Simulation summary

monoclinic VNb2TaO8 (vanadium niobium tantalum oxide) [P2/m], biaxially strained by -1.5% in the (100) plane
functional: DFT (PBE)
volume: 12 Å³ per atom

monoclinic PrRhNiGe9 (praseodymium rhodium nickel germanide) [C2/c]
functional: DFT (PBE)
volume: 20 Å³ per atom

Ga3AsSb2 [Imm2]
functional: DFT (PBE)
volume: 28 Å³ per atom

trigonal ordered Hg0.5Zn0.5S [P3m1], +1.6% [0001] uniaxial strain, lateral dimensions fixed
functional: DFT (PBEsol)
calculated smallest direct gap: 0.188 eV

hexagonal MnGa2PbO6 (manganese gallium lead oxide) [P-6m2]
functional: PET-OMat-S (machine-learned potential)
lowest optical phonon at the zone centre (negative if imaginary): -179.1 cm⁻¹

rhombohedral CuZnO2 (copper zinc oxide) [R3m]
functional: DFT-LDA
density of states within about 0.4 eV of the Fermi level: 0.664 states/eV per atom

monoclinic BaBiO3 [C2/m]
functional: vdW-DF2
formation energy: -2.1 eV per atom

half-Heusler AuLuSn
functional: optB88-vdW
density of states within about 0.2 eV of the Fermi level: 0.071 states/eV per atom